{"compound": "VOHF", "space_group": "P2₁2₁2₁, no. 19", "method": "r2SCAN+U", "distance to the next valence band of its spin [eV]": 0.00}
{"compound": "AgSn3Te4", "space_group": "P2/c", "method": "r2SCAN+rVV10", "field gradient Vzz (Ag) [×10²¹ V/m²]": 0.23, "field gradient's asymmetry (Ag)": 0.18}
{"compound": "Zn₂IrZr", "space_group": "Pmmn, no. 59", "method": "r2SCAN meta-GGA", "states at Fermi level with spin-orbit coupling [per eV per atom]": 0.38, "cohesive energy with spin-orbit coupling [eV/atom]": 4.29}
{"compound": "AmBr2F", "space_group": "Cm", "method": "r2SCAN+rVV10", "electrons per atom (filled shells, F 2p)": 5.5, "band centre from the valence band top (filled shells, F 2p) [eV]": -5.36}
{"compound": "Zn₂BiRbBr₈", "space_group": "R3̄, no. 148", "method": "r2SCAN+rVV10", "energy above hull [meV/atom]": 33, "cohesive energy [eV/atom]": 2.65, "density [g/cm³]": 4.66, "formation energy with spin-orbit coupling [eV/atom]": -1.063}
{"compound": "V₃RhS₆", "space_group": "P1̄, no. 2", "method": "r2SCAN meta-GGA", "field gradient Vzz (Rh) [×10²¹ V/m²]": 1.52, "field gradient's asymmetry (Rh)": 0.48}
{"compound": "Y2NiRh3Ge4", "space_group": "P-4m2", "method": "r2SCAN meta-GGA", "site moments (Ni) [μB]": 0.34}
{"compound": "PuBr₂Cl₂", "space_group": "Cmmm, no. 65", "method": "r2SCAN+rVV10", "net moment [μB/atom]": 0.80}